Q: What does transition-state theory on PBEsol with r2SCAN+rVV10's prefactor give for a single Cu adatom on Cu(111) with In in a quarter of its top layer (remark: not checked against measurements; the added element's arrangement is assumed; the prefactor is assumed, and may be tenfold off)?
A: The atomic exchange rate per path, adatom with surface atom, at 25 °C is 0.0061 s⁻¹, the atomic exchange rate per path, adatom with surface atom, at 100 °C is 5.4 s⁻¹, the atomic exchange rate per path, adatom with surface atom, at 250 °C is 13000 s⁻¹ and the atomic exchange rate per path, adatom with surface atom, at 400 °C is 920000 s⁻¹.